With r2SCAN and r2SCAN+rVV10, we obtain for AlAg$_2$SbTe$_4$ (space group I$\bar{4}$) (remark: signs depend on the cell's orientation) a lattice contribution to the linear electro-optic coefficient r$_{63}$ of -0.82 pm/V, a lattice contribution to the linear electro-optic coefficient r$_{13}$ of 0.11 pm/V, a lattice contribution to the linear electro-optic coefficient r$_{51}$ of 0.36 pm/V and a lattice contribution to the linear electro-optic coefficient r$_{41}$ of -3.06 pm/V. Calculations on orthorhombic ZnCoSnO₄ (space group Imma, orthorhombic) (600 K) with r2SCAN+U yield a lattice thermal conductivity along the a axis of 8.4 W/m-K, a LTC along the b-axis of 11 W/m-K and a phonon thermal conductivity parallel to c of 9.0 W/m-K. Calculations on CdMgTe$_2$ (space group P$\bar{4}$m2) with r2SCAN+rVV10 yield a 1D u$_{rms}$(Mg) at 0 K of 0.064 Å, a 1D u$_{rms}$(Cd) at 0 K of 0.049 Å and a 1D u$_{rms}$(Te) at 0 K of 0.044 Å. With r2SCAN, we obtain for ZnPd$_2$ (space group Pnma) a ρ$_a$(300 K) of 5.4 μΩ-cm, a b-axis resistivity at 300 K of 8.3 μΩ-cm and a ρ (I ∥ c) at 300 K of 5.0 μΩ-cm. With r2SCAN, we obtain for YAgSe2 (space group P212121) (at 300 K) a lattice thermal conductivity along the a axis within a single 100 nm grain of 0.70 W/m-K, a b-axis κ$_{ph}$ within one 100 nm crystallite of 0.64 W/m-K and a c-axis κ$_{ph}$ within one 100 nm crystallite of 0.78 W/m-K. With r2SCAN + spin-orbit coupling, we obtain for p-type conduction in In$_2$Ba$_3$O$_5$Te (space group P4/mmm) (remark: The undoped crystal's own electrons and holes change the coefficient by 10 μV/K or more up to 10¹⁹ per cm³ at 300 K, up to 10²⁰ at 600 K and up to 10²⁰ at 900 K, and the second set's often at heavier doping and lower temperature too. Those values, of which some even have their sign reversed, hang on the gap, and on giving electrons and holes the same relaxation time. r2SCAN usually makes a gap too narrow. HSE06 gives these bands a gap of 0.42 eV) a maximum power factor divided by relaxation time at 300 K with a Seebeck coefficient magnitude of at least 100 μV/K of 3.8 ×10¹⁰ W/(m K² s). With r2SCAN, we obtain for MgNiGe (space group Pnma) a 1D u$_{rms}$(Mg) at 0 K of 0.059 Å, a 1D u$_{rms}$(Ni) at 0 K of 0.045 Å and a 1D u$_{rms}$(Ge) at 0 K of 0.041 Å. Calculations on electron carriers in ScAgSeS (space group R3m) with HSE06 + spin-orbit coupling yield a maximum PF/τ at 300 K of 19 ×10¹⁰ W/(m K² s), a maximum PF/τ at 600 K of 47 ×10¹⁰ W/(m K² s) and a maximum PF/τ at 900 K of 77 ×10¹⁰ W/(m K² s). Calculations on Al$_2$Y$_6$SiS$_{14}$ (space group P3) (at 300 K) with r2SCAN yield a cutoff frequency for 50% of the phonon heat transport of 43 cm-1 and a cutoff frequency for 90% of the phonon heat transport of 90 cm-1. Calculations on Sc$_4$Y$_3$LaO$_{12}$ (space group Pm) with r2SCAN yield an average frequency weighted by the La partial VDOS of 138 cm-1, an average frequency weighted by the Y partial VDOS of 171 cm-1, an average frequency weighted by the Sc partial VDOS of 301 cm-1 and an average frequency weighted by the O partial VDOS of 398 cm-1. With r2SCAN, we obtain for SrHf(BO3)2 (space group R-3) (at 300 K) a lattice thermal conductivity along the a axis of 5.7 W/m-K, a LTC along the b-axis of 5.7 W/m-K and a phonon thermal conductivity parallel to c of 3.5 W/m-K. Calculations on ZnC$_4$N$_2$S$_4$O$_8$F$_{12}$ (space group P2$_1$/c) with r2SCAN+rVV10 yield a specific heat at constant volume at 298 K of 0.768 kJ/(kg K). Calculations on KSnAs (space group P63mc) with r2SCAN + spin-orbit coupling (remark: The undoped crystal's own electrons and holes change the coefficient by 10 μV/K or more up to 10¹⁸ per cm³ at 900 K, and the second set's often at heavier doping and lower temperature too. Those values hang on the gap, and on giving electrons and holes the same relaxation time. r2SCAN usually makes a gap too narrow. HSE06 gives these bands a gap of 0.87 eV) yield a thermoelectric power of the undoped crystal parallel to the a axis at 600 K of -628 uV/K, a thermoelectric power of the undoped crystal parallel to the a axis at 900 K of -494 uV/K, a Seebeck coefficient along c at zero doping and T = 600 K of 229 uV/K and a Seebeck coefficient along c at zero doping and T = 900 K of 233 uV/K. With r2SCAN+U, we obtain for olivine FeMgSiO$_4$ (at 300 K) a third- to second-order force ratio F$_3$/F$_2$ in percent at classical thermal displacements of 14, a percentage contribution of four-phonon processes to the scattering of heat-carrying phonons of 5 and a percentage contribution of tunneling to thermal conductivity of 8. Calculations on NbNaS$_6$ (space group Cc) with r2SCAN yield an effective LO phonon energy ħω_LO of 20 meV. Calculations on Zr$_3$Ca$_2$O$_8$ (space group C2/m) with r2SCAN yield a vibrational free energy F$_{vib}$ at T = 50 K of 64 meV per atom, a vibrational free energy F$_{vib}$ at T = 100 K of 62 meV per atom, a vibrational free energy F$_{vib}$ at T = 200 K of 54 meV per atom, a vibrational free energy F$_{vib}$ at T = 298 K of 38 meV per atom, a vibrational free energy F$_{vib}$ at T = 600 K of -47 meV per atom and a vibrational free energy F$_{vib}$ at T = 1000 K of -217 meV per atom. Calculations on ZnInGaSe4 (space group I-4) with r2SCAN+rVV10 yield an rms vibrational amplitude of selenium in the c direction at 298 K of 0.105 Å and a root mean square atomic displacement (Se, ⊥ c, 298 K) of 0.102 Å. Calculations on chalcopyrite MgGeP$_2$ with r2SCAN yield a percent a-axis strain at 1% volumetric strain of 0.27 and a percentage lattice strain Δc/c at 1% volume dilatation of 0.45. Calculations on ZnMgSe$_2$ (space group Pmn2$_1$) with r2SCAN and r2SCAN+rVV10 yield a largest linear electro-optic coefficient of 1.80 pm/V, a maximum electro-optic figure of merit n³r of 21.6 pm/V and a maximum electro-optic figure of merit n³r/ε (ε along the field) of 2.71 pm/V. Calculations on InCuGeS$_4$ (space group I$\bar{4}$) with r2SCAN yield a 1D u$_{rms}$(Cu) at 0 K of 0.054 Å, a 1D u$_{rms}$(In) at 0 K of 0.041 Å, a 1D u$_{rms}$(Ge) at 0 K of 0.042 Å and a 1D u$_{rms}$(S) at 0 K of 0.053 Å. Calculations on Co$_2$TeO$_3$F$_2$ (space group Pnma) with r2SCAN+U and HSE06 yield an ε$_{inf}$ of 3.47, an ionic dielectric constant of 5.00, a refraction index of 1.86, a double refraction of 0.106, a R (below E$_g$) of 0.091 and an α$_{el}$ of 10.9 Å³ per formula unit. With HSE06 + spin-orbit coupling, we obtain for electron carriers in MgPtB$_2$O$_6$ (space group R$\bar{3}$) an absolute Seebeck coefficient S(T = 300 K) at doping level N = 1e+18 cm⁻³ of -780 uV/K, an absolute Seebeck coefficient S(T = 300 K) at doping level N = 1e+19 cm⁻³ of -582 uV/K, an absolute Seebeck coefficient S(T = 300 K) at doping level N = 1e+20 cm⁻³ of -384 uV/K and an absolute Seebeck coefficient S(T = 300 K) at doping level N = 1e+21 cm⁻³ of -191 uV/K. With HSE06, we obtain for electron carriers in Sb$_8$Se$_3$S$_9$ (space group P$\bar{1}$) an absolute Seebeck coefficient S(T = 600 K) at doping level N = 1e+18 cm⁻³ of -592 uV/K, an absolute Seebeck coefficient S(T = 600 K) at doping level N = 1e+19 cm⁻³ of -394 uV/K, an absolute Seebeck coefficient S(T = 600 K) at doping level N = 1e+20 cm⁻³ of -198 uV/K and an absolute Seebeck coefficient S(T = 600 K) at doping level N = 1e+21 cm⁻³ of -36 uV/K. Calculations on electron carriers in TeSe$_2$O$_6$ (space group P2$_1$/c) with HSE06 + spin-orbit coupling yield an absolute Seebeck coefficient S(T = 300 K) at doping level N = 1e+18 cm⁻³ of -410 uV/K, an absolute Seebeck coefficient S(T = 300 K) at doping level N = 1e+19 cm⁻³ of -221 uV/K, an absolute Seebeck coefficient S(T = 300 K) at doping level N = 1e+20 cm⁻³ of -92 uV/K and an absolute Seebeck coefficient S(T = 300 K) at doping level N = 1e+21 cm⁻³ of -53 uV/K.